DFT results

Formula & Symmetry & Method & Result \\
\hline
W$_{7}$Ta & P4/mmm, #123 & LDA & DOS near E$_{F}$ (about ±0.2 eV) 0.368 states/eV per atom \\
Cr$_{2}$MoTaC$_{2}$ & Pm, #6 & r²SCAN & DOS near E$_{F}$ (about ±0.2 eV) 0.741 states/eV per atom; shear modulus (VRH average) 143.2 GPa; Young's modulus E in the Hill approximation 368.0 GPa; polycrystalline Poisson's ratio ν (Hill average) 0.285; polycrystalline longitudinal elastic wave velocity v$_{l}$ 6.975 km/s; transverse wave speed c$_{T}$ in a polycrystalline solid 3.823 km/s \\